Computed values

quartz-type germania, Sn at the Ge position by DD-RSH-CAM (remark: this charge state isn't settled) → distance between Sn and its nearest neighbor O in the +2 charge state 1.87 Å, tin displacement from the lattice site in the +2 charge state 0.33 Å